Compound; Space group; System; Method; Adsorption energy of whole H2 in r2SCAN [eV]
Sr2ThO4; Pbam, orthorhombic; (010) face; DFT (r2SCAN); -0.13
NiCu11Ge4; P21/m; (010) surface; DFT (r2SCAN); -0.21
Ni2Mn2Th5N9; Immm, orthorhombic; (001) face; DFT (r2SCAN); -0.07
C49 titanium digermanide; -; (131) face; DFT (r2SCAN); -0.40
Mg32OTe31; P-43m, cubic; (110) face; DFT (r2SCAN); -0.11
IrPS; Pca2_1, orthorhombic; (010) face; DFT (r2SCAN); -0.48
GaHf6N3; P21/m; (20-1) surface; DFT (r2SCAN); -0.39
Gd2S3-type yttrium sesquioxide; -; (100) face; DFT (r2SCAN); -0.11
Ba2Ca2Cu3O8; I4/mmm, tetragonal; (001) face; DFT (r2SCAN); -0.08
Sc4TeSe4; I4/m; (001) surface; DFT (r2SCAN); -0.17
MoGaAl; Cmcm; (010) surface; DFT (r2SCAN); -0.60
TaNb4S4; R3m, rhombohedral; (10-11) face; DFT (r2SCAN); -0.47
CuNbO3; C2/m, monoclinic; (110) face; DFT (r2SCAN); -0.07
Pd6AsS; C2, monoclinic; (101) face; DFT (r2SCAN); -0.19
dicalcium stannate (Ca2SnO4); Pbam, orthorhombic; (101) face; DFT (r2SCAN); -0.15
Na2MgGeO4; Pc, monoclinic; (010) face; DFT (r2SCAN); -0.14
ordered CaGe0.5Si0.5N2; I-4, tetragonal; (100) face; DFT (r2SCAN); -0.14
Sc7TiP8; Fm-3m, cubic; (100) face; DFT (r2SCAN); -0.14
Rh2SnTe; Pmn2_1, orthorhombic; (001) face; DFT (r2SCAN); -0.46
ordered Hg0.2Cd0.8S; R3m, rhombohedral; (11-20) face; DFT (r2SCAN); -0.07
Pd8Au7In3; Cmmm, orthorhombic; (331) face; DFT (r2SCAN); -0.27
ThCuAsO; P4/nmm, tetragonal; (102) face; DFT (r2SCAN); -0.12
NiCu4Ge; P2_1/m, monoclinic; (001) face; DFT (r2SCAN); -0.36
Mg2NiZn3; R-3m; (10-11) surface; DFT (r2SCAN); -0.38
Rh4GaGeAs2; P1, triclinic; (1-10) face; DFT (r2SCAN); -0.44
Ba13W10O39; R-3m, rhombohedral; (0001) face; DFT (r2SCAN); -0.07
BiSc2O2; I4/mmm; (001) surface; DFT (r2SCAN); -0.09
Sc5ZrC4; C2/m; (100) surface; DFT (r2SCAN); -0.13
La2NdAlBr3; P4/mmm, tetragonal; (100) face; DFT (r2SCAN); -0.22
BiW2O7; P2/c, monoclinic; (100) face; DFT (r2SCAN); -0.08
Mg2RhCuSb2; I-42d, tetragonal; (110) face; DFT (r2SCAN); -0.07
BaVO2(SeO3)F; Pbca; (100) surface; DFT (r2SCAN); -0.07